Simulation summary

Compound, Space group, Theory, Remark, Result
SrCaNI, "P63mc, No. 186", DFT-PBEsol, -, min. optical phonon freq. at Γ (imag. as negative) 49.12 cm-1; mean clamped-ion dielectric constant 5.808; zero-frequency electronic refractive index (directional average) 2.410; birefringence (ne − no) 0.006
Ba2SnGeO6, "P21, No. 4", DFT-HSE06, doubtful: it includes the strain energy of another functional's geometry, formation energy from the elements -2.22 eV atom⁻¹